Calculated properties

We ran LAK on r2SCAN geometries on an O atom (bonded to 1 Ga and 2 Zn; 3.28 Å from the defect) at an O vacancy (charge 0; the missing O was bonded to 1 In and 3 Zn; nearest metals In at 1.8 Å, Zn at 1.9 Å, Zn at 2.1 Å, Zn at 2.7 Å and Zn at 3.7 Å) in amorphous In-Ga-Zn oxide (In:Ga:Zn = 5:1:6) (remark: such values missed their lab check; a learned potential made the glass) and found that its quadrupole coupling C_Q of ¹⁷O is 4.65 MHz.

We ran r2SCAN on HSE06 geometries on a silicon atom occupying an yttrium lattice site in C-type yttrium oxide (charge 0, spin 1/2, on the Y site with 6 O at a mean 2.28 Å, about C1 symmetry, nucleus: O with 1 Si at 1.66 Å and 3 Y at 2.52 to 2.75 Å, 2.65 Å from the atom with the most spin) (remark: this charge is never the stable one) and found that its quadrupole coupling eQVzz/h of ¹⁷O is -3.94 MHz and its net spin on the atom (in its Voronoi cell) is 0.050 electrons.

We ran LC-ωPBE-D3(BJ)/SMD//B3LYP-D4 on the aqueous cleavage of the Si-O bond of SiF3-OSiH3 (a cluster model of SiO2) by water (6 further explicit waters, in pure water, associative path) (remark: this method missed its lab check; the change with temperature is unreliable; rough, as its top isn't a saddle) and found that its log10 of the Eyring rate per bond in s⁻¹ (80 °C, in pure water) is 7.4 and its log10 of the Eyring rate per bond in s⁻¹ (160 °C, in pure water) is 6.9.

When Mo substituting for Ni at the (101) twin boundary in MnP-type NiSi (substituting on the most open Ni site, one solute atom per 1.01 nm²) is calculated with DFT (r2SCAN) (remark: not checked against measurements), the segregation energy from a substitutional site in bulk NiSi (negative if bound) is -0.23 eV.

We ran PBEsol on HSE06 geometries on a zinc atom occupying an aluminum lattice site complexed with a carbon atom occupying an aluminum lattice site in alpha-alumina (charge +2, spin 1, about C1 symmetry, nucleus: Zn with 5 O at 1.92 to 2.12 Å, part of the defect, 1.96 Å from the atom with the most spin) (remark: the isotropic part lacks core polarization) and found that its isotropic ⁶⁷Zn hyperfine coupling a is -10.0 MHz and its axial ⁶⁷Zn hyperfine coupling b (A∥ = a + 2b) is 4.03 MHz.

When a titanium atom occupying a zirconium lattice site complexed with a gallium atom occupying a zirconium lattice site in baddeleyite (zirconia) (charge 0, spin 1/2, about C1 symmetry, nucleus: O with 1 Ga at 1.99 Å and 3 Zr at 2.22 to 2.40 Å, 2.59 Å from the atom with the most spin) is calculated with PBEsol on HSE06 geometries (remark: a lower, rearranged state exists), the isotropic ¹⁷O hyperfine coupling a is -5.88 MHz, the axial ¹⁷O hyperfine coupling b (A∥ = a + 2b) is -11.4 MHz, the quadrupole coupling eQVzz/h of ¹⁷O is -2.59 MHz and the net spin on the atom (in its Voronoi cell) is 0.071 electrons.

We ran HSE06 on r2SCAN geometries on an In atom (bonded to 6 O; 3.66 Å from the defect) at an O vacancy (charge 0; the missing O was bonded to 2 In, 1 Ga and 1 Zn; nearest metals Ga at 2.2 Å, Zn at 2.2 Å, In at 2.3 Å, In at 2.6 Å and In at 3.0 Å) in amorphous In-Ga-Zn oxide (In:Ga:Zn = 2:1:1) (remark: such values missed their lab check, which had only other elements; a learned potential made the glass; includes a lasting rearrangement of the glass) and found that its quadrupole coupling C_Q of ¹¹⁵In is 210 MHz.

When an individual Se atom on a defect-free, free-standing trigonal prismatic (1H) WS2 monolayer (activated complex for permeation) is calculated with r2SCAN+rVV10 (remark: bonds of the sheet break open; new bonds form within the sheet), the deformation energy of the sheet is 8.85 eV and the net spin moment is 0.00 μB.

When antipolar o-HfO2 (Pbca) with 6.25% Ba cation substitution compensated by 3.12% vacancies on the O sublattice (film constrained in plane to the (001) net of the polar phase, biaxially strained by -2%, own lowest-energy orientation, alloy modeled by one Hf30Ba2O62 SQS) is calculated with DFT (PBEsol) (remark: not checked against measurements), the energy relative to the polar Pca21 film is -51.6 meV per formula unit.

We ran HSE06 ΔSCF on r2SCAN geometries on Nb on Hf's site next to interstitial F in monoclinic HfO2 (P21/c) (charge 0, atom: O with 1 Nb at 1.95 Å and 2 Hf at 2.11 to 2.15 Å, 1.9 Å from the defect) (remark: such values missed their lab check) and found that its core-level O 1s binding-energy shift (relative to the same site in the perfect crystal) is 0.37 eV and its core-level O 1s binding-energy shift (relative to the mean over O's sites in the perfect crystal) is 0.11 eV.

When a Zn atom (neighbours O at 1.94, 2.02 and 2.04 Å; nearest metal Zn at 2.61 Å; 2.03 Å from the defect) with the most spin in its sphere at an O vacancy holding one H (charge 0; as H on metal; the missing O was bonded to 1 Ga and 3 Zn; nearest metals Ga at 2.0 Å, Zn at 2.0 Å, Zn at 2.3 Å, Zn at 2.4 Å and Ga at 3.6 Å) in non-crystalline Ga-Zn oxide of metal composition Ga:Zn = 1:2 is calculated with HSE06 on r2SCAN geometries (remark: a learned potential made the glass; this form is never the stable one in HSE06), the net s spin on the atom (in its PAW sphere) is 0.089 electrons, the net p spin on the atom (in its PAW sphere) is 0.074 electrons and the net d spin on the atom (in its PAW sphere) is 0.002 electrons.

When a single In interstitial in densified amorphous SiO2 (charge state +2, ground-state site in each structural model, averaged over models) is calculated with DFT (r2SCAN) (remark: the glass is a bond-switching model), the Bader charge of In is 1.51 e and the net spin moment is 1 μB.